When a vacant zinc site (Va_Zn) in ZnPtF6 (R-3, No. 148) is calculated with r2SCAN with HSE06 band edges (remark: further charges may be stable), the free-to-bound emission linewidth at 300 K (electron capture in charge state -1) is 0.59 eV. We ran r2SCAN with HSE06 band edges on a nitrogen antisite on the oxygen site (N_O) in Al17O21N3 (P1, No. 1) (Wyckoff site 1a, x = 0.15, y = 0.9, z = 0.17) (remark: further charges may be stable) and found that its free-to-bound emission linewidth at 300 K (electron capture in charge state 0) is 0.81 eV. We ran HSE06 on a beryllium-on-boron substitution (Be_B) in Al7BN8 (Cm, No. 8) (remark: further charges may be stable) and found that its free-to-bound emission linewidth at 300 K (electron capture in charge state 0) is 0.71 eV. We ran r2SCAN with HSE06 band edges on a tin interstitial (Sn_i) in BaSnF6 (R-3, No. 148) (remark: further charges may be stable) and found that its full width at half maximum of the emission band at 300 K for hole capture at charge 0 is 0.70 eV. We ran r2SCAN+rVV10 with HSE06 band edges on S on Al's site in AlPS4 (P-42c) and found that its free-to-bound emission linewidth at 300 K (electron capture in charge state 0) is 0.34 eV. We ran r2SCAN+rVV10 with HSE06 band edges on O on S's site in NbS3 (P21/c) (site 4e at 0.38 0.16 0.59) and found that its free-to-bound emission linewidth at 300 K (electron capture in charge state +1) is 0.30 eV. When a magnesium-on-aluminum substitution (Mg_Al) in AlTaO4 (C2/m, No. 12) is calculated with r2SCAN with HSE06 band edges, the free-to-bound emission linewidth at 300 K (electron capture in charge state 0) is 0.73 eV. When a zinc antisite on the tin site (Zn_Sn) in wurtz-kesterite Li2ZnSnSe4 is calculated with r2SCAN with HSE06 band edges (remark: further charges may be stable), the free-to-bound emission linewidth at 300 K (electron capture in charge state -1) is 0.43 eV. When Ta vacancy in In2Ta3Cl9 (C2/m) (site 8j at 0.13 0.4 0.14) is calculated with r2SCAN+rVV10 with HSE06 band edges (remark: further charges may be stable), the free-to-bound emission linewidth at 300 K (electron capture in charge state -1) is 0.34 eV. We ran r2SCAN with HSE06 band edges on a vacant oxygen site (Va_O) in PtIn6Ge2O9 (Fm-3m, No. 225) (4b site (0.5, 0.5, 0.5)) (remark: further charges may be stable) and found that its full width at half maximum of the emission band at 300 K for hole capture at charge +1 is 0.42 eV. We ran r2SCAN with HSE06 band edges on a cobalt-on-zinc substitution (Co_Zn) in ZnMo2O7 (P2_1, No. 4) and found that its free-to-bound emission linewidth at 300 K (electron capture in charge state +1) is 0.63 eV. We ran r2SCAN with HSE06 band edges on a vacant cadmium site (Va_Cd) in Ag2Cd3P10 (R3m, No. 160) (remark: further charges may be stable) and found that its full width at half maximum of the emission band at 300 K for hole capture at charge -2 is 0.21 eV. When an oxygen-on-fluorine substitution (O_F) in Y(CN2)F (P2_1/m, No. 11) is calculated with r2SCAN with HSE06 band edges (remark: further charges may be stable), the free-to-bound emission linewidth at 300 K (electron capture in charge state 0) is 0.63 eV. When an iron-on-potassium substitution (Fe_K) in K3BAs2 (C2/c, No. 15) (frac. coords [0.2, 0.45, 0.98], Wyckoff symbol 8f) is calculated with r2SCAN+rVV10 with HSE06 band edges, the free-to-bound emission linewidth at 300 K (electron capture in charge state +1) is 0.48 eV. When a lutetium antisite on the niobium site (Lu_Nb) in fergusonite LuNbO4 is calculated with r2SCAN with HSE06 band edges (remark: further charges may be stable), the free-to-bound emission linewidth at 300 K (electron capture in charge state -1) is 0.63 eV. We ran r2SCAN with HSE06 band edges on a vacant oxygen site (Va_O) in orthorhombic LaGaO3 (Pnma, No. 62) (Wyckoff 8d, x = 0.23, y = 0.54, z = 0.73) (remark: further charges may be stable) and found that its full width at half maximum of the emission band at 300 K for hole capture at charge +1 is 0.61 eV. When a lithium-on-zinc substitution (Li_Zn) in SrZn2(AsO4)2 (P2_1/c, No. 14) (Wyck. 4e, frac. coords [0.43, 0.07, 0.72]) is calculated with r2SCAN with HSE06 band edges (remark: further charges may be stable), the free-to-bound emission linewidth at 300 K (electron capture in charge state 0) is 0.74 eV. We ran r2SCAN+rVV10 with HSE06 band edges on In on P's site in Sr3In2P4 (Pnnm) (site 4g at 0.25 0.83 0) and found that its full width at half maximum of the emission band at 300 K for hole capture at charge -1 is 0.28 eV. When the titanium interstitial (Ti_i) in Si2(CN2)N2 (Aea2, No. 41) is calculated with r2SCAN with HSE06 band edges, the free-to-bound emission linewidth at 300 K (electron capture in charge state +1) is 0.80 eV. When N on S's site in YGaS3 (Ama2) (site 4b at 0.25 0.28 0.23) is calculated with r2SCAN+rVV10 with HSE06 band edges (remark: further charges may be stable), the free-to-bound emission linewidth at 300 K (electron capture in charge state 0) is 0.44 eV. When a vacant oxygen site (Va_O) in C16H15NO3S2 (P-1, No. 2) (on the 2i (0.31, 0.59, 0.28) site) is calculated with r2SCAN+rVV10 with HSE06 band edges, the full width at half maximum of the emission band at 300 K for hole capture at charge -1 is 0.66 eV. We ran r2SCAN with HSE06 band edges on a fluorine interstitial (F_i) in α-CaAlF5 (C2/c, No. 15) and found that its free-to-bound emission linewidth at 300 K (electron capture in charge state 0) is 0.98 eV. When S on F's site in α-AlF3 (R-3c) is calculated with HSE06 (remark: further charges may be stable), the full width at half maximum of the emission band at 300 K for hole capture at charge -1 is 0.82 eV. We ran DD-RSH-CAM on an aluminum interstitial (Al_i) in yttrium aluminum garnet (Y3Al5O12) (remark: further charges may be stable) and found that its full width at half maximum of the emission band at 300 K for hole capture at charge +2 is 0.97 eV.